Simulation summary

We ran r²SCAN on a Ga atom (bonded to 4 O at 1.81 to 1.86 Å) in a-In–Ga–Zn–O with cation ratio In:Ga:Zn = 1:3:2 (defect-free, melt-quenched sample 4) (remark: such values missed their lab check; a learned potential made the glass) and found that its quadrupole coupling C_Q of ⁷¹Ga is 16.2 MHz and its field-gradient asymmetry η is 0.35.

We ran PBEsol with a finer k-mesh on r2SCAN+rVV10 geometries on a metal–ferroelectric–metal stack (P4mm PbTiO3 (001) film, RhAl (001) electrodes with Rh termination, short-circuited) (thickness 17 cation planes, terminated by TiO2, RhAl in the CsCl structure strained to match the ferroelectric, abrupt junctions, single-domain state) (remark: the same calculation in HSE06 missed its lab check; the electrode is strained by up to 7.8%; carriers spilled into the film in r2SCAN+rVV10, so barriers and fields reflect a pinned band edge, not the interface) and found that its electron barrier (interface that the polarization points away from) is 0.68 eV, its electron barrier (interface that the polarization points toward) is -0.24 eV, its hole barrier (interface that the polarization points away from) is 0.97 eV and its hole barrier (interface that the polarization points toward) is 1.89 eV.

When wurtzite AlN with Li on 8.33% of the cation sites and Si on 16.7% of the cation sites (stress-free, one quasi-random Al36Si8Li4N48 cell) is calculated with HSE (remark: this method missed its lab check), the calculated band gap (counting any defect levels) is 3.84 eV.

When a Zn atom (bonded to 3 O; to 4 O without the defect; 3.58 Å from the defect) at an O vacancy holding one H (charge -1; as H on metal; the missing O was bonded to 2 In and 1 Zn; nearest metals In at 1.9 Å, In at 2.0 Å, In at 2.6 Å, Ga at 3.2 Å and Ga at 3.3 Å) in amorphous InGaZnO4 cooled from the melt at 270 K/ps is calculated with HSE06 on r2SCAN geometries (remark: such values missed their lab check; a learned potential made the glass; metals trap two of the electrons, and in HSE06 such forms are almost never as stable as charge +1; includes a lasting rearrangement of the glass), the quadrupole coupling C_Q of ⁶⁷Zn is 50.7 MHz.